Crystal & Symmetry & System & Theory & Calculated direct band gap [eV] \\
\hline
RhAgCs$_2$Cl$_6$ & P$\bar{3}$m1 & (10$\bar{1}$0)-plane biaxial strain: -2% & DFT (r2SCAN) & 1.661 \\